Computed values

crystal  space group  case  functional  cleavage energy E_cl [J/m²]
rhombohedral Sb2Se3  R-3m  sheet, 2 layers  r²SCAN+D4  0.3
α-SnO  P4/nmm  sheet, 3 layers  rev-vdW-DF2  0.4
orthorhombic AgF2  -  nanosheet, 2-layer stack  PBE+D3  0.7
In2SeS  R3m, no. 160  nanosheet, 2-layer stack  PBE+D3(BJ)  0.3